Computed values

| Formula | System | Theory | Remark | Distance from the attacked C to the double bond's other C [Å] | r(C_attacked–N_molecule) [Å] | Distance between the N of the molecule and the transferred H [Å] | Distance from the double bond's other C to the transferred H [Å] |
|---|---|---|---|---|---|---|---|
| C$_{96}$H$_{54}$ model of a-C:H at 36 at% H | reaction C=C + NH3 → C(NH2)-CH of one molecule with one C=C bond, at one 1.35 Å bond picked for a low transition state and for a low product, with the attacked C bonded to 1 H and 2 C, and the double bond's other C to 1 H and 2 C at angles of 118° and 126° to the bond, with the molecule beside it, before it reacts | r2SCAN+rVV10 | the glass is a bond-switching model | 1.35 | 3.52 | 1.02 | 3.33 |